Simulation summary

## Si substituting for Al at the Σ9 (221)[1-10] symmetric tilt grain boundary in CsCl-type NiAl, substituting for Al 2.3 Å from the boundary plane, one solute atom per 0.74 nm²
r2SCAN meta-GGA results
remark: not checked against measurements
solute segregation energy, referenced to a substitutional site in bulk NiAl (negative values favour segregation): -0.30 eV